{"compound": "CsCl-type CoSi", "space_group": "Pm-3m", "system": "Mg substituting for Co, 1 in 16", "method": "PBEsol", "near-Fermi-level density of states (DOS, window half-width ≈ 0.4 eV) [states/eV per atom]": 0.711, "degree of spin polarisation around E_F [%]": -24.01, "total spin magnetic moment of the cell [Bohr magnetons]": 5.301, "maximum spin magnetic moment on a single atom [Bohr magnetons]": 0.510}
{"compound": "rhombohedral Ba2BiTaO6", "system": "Rh incorporated on the Ta sublattice, 1 in 4", "method": "PBEsol", "a-axis lattice constant [angstrom]": 6.039, "unit cell dimension c [angstrom]": 14.55, "average of the 6 shortest interatomic distances from the doping site [angstrom]": 1.987, "per-atom volume change ΔV/V_0 [%]": -1.366}
{"compound": "tetragonal Pd1 Rh4 V5", "space_group": "P4/mmm", "method": "r2SCAN", "a-axis lattice constant [angstrom]": 2.702, "unit cell dimension c [angstrom]": 18.49}
{"compound": "tetragonal Ag1 Cu1 Hf2 (110)", "space_group": "P4mm", "system": "9.4 Å film", "method": "r2SCAN", "average distance from each atom to its closest neighbor [angstrom]": 2.730, "vertical distance between the film's topmost and bottommost nuclei [angstrom]": 7.184, "min. internuclear distance [angstrom]": 2.615}
{"compound": "trigonal Ca3 La1 Zn8", "space_group": "P3", "system": "neutral Zn vacancy (site 1 of 4), 36-atom cell, from the pure elements", "method": "r2SCAN", "energy of formation [eV]": 1.60}
{"compound": "orthorhombic Al1 Pd2 Sr1 (100)", "space_group": "Pmmn", "system": "8.6 Å film", "method": "PBEsol", "calculated energy gap [eV]": 0.00}
{"compound": "cubic Bi2 Pt3 Se2", "space_group": "I213", "system": "Te incorporated on the Se sublattice, 1 in 8", "method": "r2SCAN", "near-Fermi-level density of states (DOS, window half-width ≈ 0.4 eV) [states/eV per atom]": 0.256}
{"compound": "hexagonal Mo1 S1 Se3 W1", "space_group": "P-6m2", "system": "neutral Se-on-W antisite defect (next to 6 S), 36-atom cell, from the pure elements", "method": "HSE06+D3(BJ)", "remark": "doubtful: it includes the strain energy of another functional's geometry", "energy of formation [eV]": 5.49}
{"compound": "monoclinic Cu4 Y3 Zn2 (110)", "space_group": "C2/m", "system": "7.8 Å film", "method": "HSE06", "remark": "doubtful: it includes the strain energy of another functional's geometry", "surface energy per unit area [J m-2]": 1.20}
{"compound": "rhombohedral VSe2 (vanadium diselenide)", "space_group": "R3m", "system": "two-dimensional (2D) nanosheet, 2 layers", "method": "rVV10", "near-Fermi-level density of states (DOS, window half-width ≈ 0.2 eV) [states/eV per atom]": 0.282, "degree of spin polarisation around E_F [%]": -73.33, "maximum spin magnetic moment on a single atom [Bohr magnetons]": 0.963}
{"compound": "orthorhombic Ag1 Fr1 S1", "space_group": "Cmcm", "method": "r2SCAN+SOC", "calculated smallest direct gap [eV]": 2.261}
{"compound": "rhombohedral Be1 Cd3 Se1 Te3", "space_group": "R3m", "method": "HSE06", "E_form [eV/atom]": -0.57}
{"compound": "Hf4VC5", "space_group": "I4/mmm", "system": "neutral Hf vacancy (site 2 of 2), 50-atom cell", "method": "mTASK", "near-Fermi-level density of states (DOS, window half-width ≈ 0.4 eV) [states/eV per atom]": 0.253}
{"compound": "monoclinic In1 Pt2 Sr2 (100)", "space_group": "C2/c", "system": "19.9 Å film", "method": "MACE-MPA-0 (machine-learned potential)", "surface energy per unit area [J m-2]": 0.67}
{"compound": "Ta3Nb5P8", "space_group": "Amm2", "system": "Mo substituting for Nb (site 3 of 4), 1 in 10", "method": "LDA", "remark": "doubtful: it includes the strain energy of another functional's geometry", "substitutional energy [eV]": 0.67}
{"compound": "hexagonal C2 Ge1 In1 Sc4", "space_group": "P-6m2", "system": "neutral Ge-on-C antisite defect, 32-atom cell", "method": "PBEsol", "near-Fermi-level density of states (DOS, window half-width ≈ 0.4 eV) [states/eV per atom]": 0.522}